PBEsol+DMFT run on LiRuO3 [Pnma], (001) surface, 7.5 Å film finished: max. long-lived d moment (PM state) = 0.642 μ_B, largest instantaneous d-shell magnetic moment = 1.677 μ_B, mass enhancement m*/m = 1.476
PBEsol+DMFT run on tetragonal Ag2NiO2Se2Sr2 [I4/mmm], (100) surface, 7.9 Å film finished: max. long-lived d moment (PM state) = 1.624 μ_B, largest instantaneous d-shell magnetic moment = 1.721 μ_B
PBEsol+DMFT run on hexagonal AsFeMn [P-62m] finished: max. long-lived d moment (PM state) = 3.022 μ_B, largest instantaneous d-shell magnetic moment = 3.284 μ_B
PBEsol+DMFT run on tetragonal AgPdY2 [P4/mmm] finished: max. long-lived d moment (PM state) = 0.007 μ_B, largest instantaneous d-shell magnetic moment = 0.747 μ_B, mass enhancement m*/m = 1.004
PBEsol+DMFT run on tetragonal AlFeLa2O6 [I4/m] (remark: not the ground state) finished: max. long-lived d moment (PM state) = 4.674 μ_B, largest instantaneous d-shell magnetic moment = 4.703 μ_B
PBEsol+DMFT run on tetragonal Fe3Hf4Mn [P4/mmm], (110) surface, 6.6 Å film finished: max. long-lived d moment (PM state) = 2.620 μ_B, largest instantaneous d-shell magnetic moment = 3.002 μ_B
PBEsol+DMFT run on TiMn2S6 [C2/m] finished: max. long-lived d moment (PM state) = 3.134 μ_B, largest instantaneous d-shell magnetic moment = 3.374 μ_B
PBEsol+DMFT run on H2MnSeO5 [C2/c], neutral Mn vacancy, 36-atom cell (remark: not the ground state) finished: max. long-lived d moment (PM state) = 4.825 μ_B, largest instantaneous d-shell magnetic moment = 4.842 μ_B
PBEsol+DMFT run on Sr2FeO3F [I4mm] finished: max. long-lived d moment (PM state) = 4.649 μ_B, largest instantaneous d-shell magnetic moment = 4.680 μ_B
PBEsol+DMFT run on Sr4Fe4O11 [Cmmm], Se substituting for O (site 2 of 3), 1 in 22 (remark: not the ground state) finished: max. long-lived d moment (PM state) = 4.499 μ_B, largest instantaneous d-shell magnetic moment = 4.552 μ_B
PBEsol+DMFT run on CoPt2Pd [R-3m], (11-20) surface, 4.1 Å film finished: max. long-lived d moment (PM state) = 1.810 μ_B, largest instantaneous d-shell magnetic moment = 2.025 μ_B
PBEsol+DMFT run on monoclinic AgF4Rh [P21/c] finished: max. long-lived d moment (PM state) = 0.019 μ_B, largest instantaneous d-shell magnetic moment = 0.815 μ_B
PBEsol+DMFT run on monoclinic ClCuI [C2/m] finished: max. long-lived d moment (PM state) = 0.009 μ_B, largest instantaneous d-shell magnetic moment = 0.290 μ_B, mass enhancement m*/m = 1.002
PBEsol+DMFT run on tetragonal Co2RbSe2 [I4/mmm] finished: max. long-lived d moment (PM state) = 0.646 μ_B, largest instantaneous d-shell magnetic moment = 1.581 μ_B, mass enhancement m*/m = 1.878
PBEsol+DMFT run on trigonal C2P2Ti3V [P3m1], P_C⁰ (next to 3 Ti and 3 V), 32-atom cell finished: max. long-lived d moment (PM state) = 0.159 μ_B, largest instantaneous d-shell magnetic moment = 1.798 μ_B
PBEsol+DMFT run on CsTiTe2 [C2/c], neutral Ti vacancy, 32-atom cell finished: max. long-lived d moment (PM state) = 0.837 μ_B, largest instantaneous d-shell magnetic moment = 1.699 μ_B
PBEsol+DMFT run on cubic CoCs3H6 [Fm-3m] finished: max. long-lived d moment (PM state) = 0.037 μ_B, largest instantaneous d-shell magnetic moment = 1.192 μ_B
PBEsol+DMFT run on triclinic H2Na2Ni3O10P2 [P-1], S_O (site 3 of 4), 1 in 20 finished: max. long-lived d moment (PM state) = 1.879 μ_B, largest instantaneous d-shell magnetic moment = 1.910 μ_B
PBEsol+DMFT run on hexagonal Ga2Mn6Sn4Y [P6/mmm] finished: max. long-lived d moment (PM state) = 2.305 μ_B, largest instantaneous d-shell magnetic moment = 2.857 μ_B
PBEsol+DMFT run on trigonal CrN6W5 [P3m1] finished: max. long-lived d moment (PM state) = 1.882 μ_B, largest instantaneous d-shell magnetic moment = 2.466 μ_B
PBEsol+DMFT run on cubic Au2GaMn [Fm-3m] finished: max. long-lived d moment (PM state) = 3.791 μ_B, largest instantaneous d-shell magnetic moment = 3.885 μ_B
PBEsol+DMFT run on orthorhombic Al3MoSc4 [Fmmm] finished: max. long-lived d moment (PM state) = 0.094 μ_B, largest instantaneous d-shell magnetic moment = 1.667 μ_B, mass enhancement m*/m = 1.029
PBEsol+DMFT run on ZrMn6Sn6 [P6/mmm] finished: max. long-lived d moment (PM state) = 2.340 μ_B, largest instantaneous d-shell magnetic moment = 2.865 μ_B
PBEsol+DMFT run on monoclinic MnNiO6Y2 [C2/m] finished: max. long-lived d moment (PM state) = 2.956 μ_B, largest instantaneous d-shell magnetic moment = 3.142 μ_B